r²SCAN+D3(BJ) run on hexagonal ZrReS2Te2 (space group P-6m2), at a pressure of 0.5 GPa finished: change in volume = -1.376 %
DFT (r2SCAN) run on orthorhombic K2TiMoO6 (space group Amm2) (remark: doubtful) finished: hole mass (harmonic mean over directions) = 1.842 m_e
WC run on orthorhombic AlBNAs (space group Pmm2), at a pressure of 4 GPa finished: density of states within about 0.2 eV of the Fermi level = 0.196 states/eV per atom, mean Fermi velocity = 8.418 10⁵ m/s
DFT-PBE run on rhombohedral AuAgZn6 (space group R-3m) finished: lattice constant a = 4.446 Å, lattice constant c = 21.88 Å, density = 9.273 g/cm³, mean distance to the nearest neighbour = 2.709 Å, shortest distance from Zn to its first shell of neighbours = 2.698 Å, longest distance from Zn to its first shell of neighbours = 3.183 Å
GLLB-SC run on monoclinic H2YGaO4 (space group Pm) finished: computed band gap = 5.8 eV
DFT-PBEsol run on TaSnSe4, atomically thin sheet, strained +4.8% along both in-plane axes finished: work function = 5.4 eV
TPSS run on rhombohedral PbCdSe2 (space group R-3m) finished: computed band gap = 0.4 eV
DFT-PBEsol run on rhombohedral ScInGa2O6 (space group R3) finished: formation energy = -2.3 eV/atom
DFT-PBE run on monoclinic CoNi3B2 (space group C2), (100)-plane biaxial strain: -2.4% finished: lattice constant a = 6.703 Å, lattice constant b = 4.853 Å, lattice constant c = 6.376 Å, density = 8.322 g/cm³, mean distance to the nearest neighbour = 2.073 Å, shortest distance from B to its first shell of neighbours = 2.056 Å
DFT (LDA) run on orthorhombic W2Se3Te (space group Pmn2_1) (remark: doubtful) finished: electron effective mass = 0.42 m_e
DFT (r2SCAN) run on tetragonal PbHfO2S (space group P4/mmm) (remark: doubtful) finished: hole mass (harmonic mean over directions) = 0.288 m_e
PET-OMat-S+D3(BJ) (machine-learned potential) run on cubic LiSrTiH6 (space group F-43m) finished: shear modulus (Hill average) = 22.49 GPa, Young's modulus (Hill average) = 56.17 GPa, elastic constant C11 = 69.02 GPa, elastic constant C12 = 21.39 GPa, elastic constant C44 = 21.65 GPa
DFT (LDA) run on tetragonal WMo4 (space group I4/m), (100)-plane biaxial strain: +0.5% finished: density of states within about 0.2 eV of the Fermi level = 0.572 states/eV per atom, energy relative to the unstrained cell = 0.969 meV/atom, mean in-plane stress, positive in tension = 2.554 GPa
DFT-PBEsol run on monoclinic HfZrGe2O8 (space group Cm) finished: hole mass (harmonic mean over directions) = 2.577 m_e, shear modulus (Hill average) = 58.68 GPa, Young's modulus (Hill average) = 158.9 GPa, Poisson's ratio (Hill average) = 0.354, longitudinal speed of sound in a polycrystal = 6.615 km/s
DFT-PBE run on trigonal Ti2HfCN2 (space group P-3m1) finished: formation energy = -1.5 eV/atom
DFT-PBEsol run on SnGe3Si2N8 (space group Pm) (remark: doubtful) finished: hole mass (harmonic mean over directions) = 1.748 m_e
Stillinger-Weber (force field) run on WSSe, sheet, +3% uniaxial strain in its plane, at right angles to a shortest lattice vector finished: energy relative to the unstrained cell = 10.02 meV/atom, uniaxial stress, positive in tension = 3.554 N/m
PBE+D3(BJ) run on triclinic BiPF10 (space group P-1), (010)-plane biaxial strain: +2% finished: longest distance from Bi to its first shell of neighbours = 2.228 Å, strain normal to the (010) plane = -1.232 %
rev-vdW-DF2 run on cubic PbGe (space group F-43m), same cell size and shape as SnGe finished: bulk modulus = 57 GPa
DFT-PBEsol run on hexagonal Ca2Ag2CTe (space group P-6m2), same cell size and shape as Sr2Ag2CTe finished: mean distance to the nearest neighbour = 2.711 Å, mean distance from the Ca site to its 13 nearest neighbours = 3.333 Å
SevenNet-0 (machine-learned potential) run on trigonal ZrSiC2 (space group P3m1) finished: shear modulus (Hill average) = 57.38 GPa, Young's modulus (Hill average) = 156.5 GPa, elastic constant C11 = 292.0 GPa, elastic constant C12 = 133.2 GPa, elastic constant C13 = 137.0 GPa, elastic constant C33 = 322.5 GPa
DFT-PBE run on orthorhombic GaAlAsSb (space group Pmm2), under uniaxial strain of +1% in the [100] direction finished: lattice constant a = 4.274 Å, lattice constant b = 4.240 Å, lattice constant c = 5.945 Å, density = 4.522 g/cm³, mean distance to the nearest neighbour = 2.566 Å, shortest distance from Al to its first shell of neighbours = 2.531 Å
MACE-MPA-0 (machine-learned potential) run on VMoN2 (space group P-6m2), +2% biaxial strain in the (0001) plane, other dimensions held finished: lowest optical phonon at the zone centre (negative if imaginary) = 84.54 cm⁻¹
PET-MAD-S 1.6 (machine-learned potential) run on BiAlO3 (space group R3m), -3% biaxial strain in the (0001) plane, other dimensions held finished: energy relative to the unstrained cell = 26.62 meV/atom, mean in-plane stress, positive in tension = -13.80 GPa
GFN1-xTB (tight binding) run on Ti4VCN4 (space group Immm), +0.8% biaxial strain in the (001) plane finished: energy relative to the unstrained cell = 1.568 meV/atom, mean in-plane stress, positive in tension = 3.426 GPa
DFT-PBE run on Be3ZnS2Te2 (space group R3m) finished: volume = 20 Å³/atom
DFT-PBE run on Ag4In2SnSb (space group Pmm2), at 1.5 GPa finished: lattice constant a = 4.523 Å, lattice constant b = 6.069 Å, lattice constant c = 6.453 Å, density = 8.453 g/cm³, mean distance to the nearest neighbour = 2.913 Å, shortest distance from Sn to its first shell of neighbours = 2.931 Å
SevenNet-l3i5+D3(BJ) (machine-learned potential) run on trigonal HfSi5C6 (space group P3m1) finished: formation energy = -0.2 eV/atom
DFT-PBEsol run on trigonal Au3InGe4 (space group P-3m1) finished: density = 10.04 g/cm³, mean distance to the nearest neighbour = 2.702 Å, lattice constant a = 4.059 Å, lattice constant c = 23.10 Å, mean distance from the Ge site to its first shell of neighbours = 2.818 Å
GFN1-xTB (tight binding) run on B3NP2 (space group Imm2), +1% biaxial strain in the (100) plane (remark: doubtful) finished: electron effective mass = 0.70 m_e
MACE-MPA-0 (machine-learned potential) run on cubic YGa3 (space group Pm-3m) finished: volume = 20 Å³/atom
DFT-PBE run on trigonal MgCdZnTe3 (space group P3m1), (0001)-plane biaxial strain: +1% finished: hole mass (harmonic mean over directions) = 0.228 m_e, energy relative to the unstrained cell = 1.392 meV/atom, mean in-plane stress, positive in tension = 0.662 GPa